Calculated properties

According to r²SCAN+rVV10, HgPd2 (Immm, No. 71) has a D(EF) of 0.36 per eV per atom.